Formula	Symmetry	System	Functional	Result
zinc-blende InP	F-43m	C on P's site next to C on P's site, charge +2, Cs symmetry, local vibrational mode: the 4th highest of 5, in a phonon gap	r²SCAN	share of the mode's kinetic energy (on one of the defect's two C) 0.46; share of the mode's kinetic energy (on the other of the defect's two C) 0.41; angle of the motion from a ⟨110⟩ direction (for one of the defect's two C) 0 degrees
GaN	-	fluorine-beryllium pair (F<sub>i</sub>–Be<sub>Ga</sub>), charge 0, C1 symmetry, local vibrational mode: the 4th highest of 5, in a phonon gap	r²SCAN	share of the mode's kinetic energy (on the defect's Be) 0.33; share of the mode's kinetic energy (on an N 1.74 Å from the defect's Be) 0.25; share of the mode's kinetic energy (on an N 1.72 Å from the defect's Be) 0.13; share of the mode's kinetic energy (on an N 1.80 Å from the defect's Be) 0.07; angle of the motion from the c axis (for the defect's Be) 28 degrees